DFT results

Al3CuNi2 (Imma) / HSE06 / bulk modulus B0 129 GPa
CaCu2Ag2 (I4/mmm) / PET-OMat-S (machine-learned potential) / bulk modulus B0 67 GPa